CdCl2 (R-3m) / r²SCAN+D3(BJ) / lattice parameter a 3.840 Å / lattice constant c 17.50 Å [experimental value: a = 3.86, c = 17.5 Å (C19)]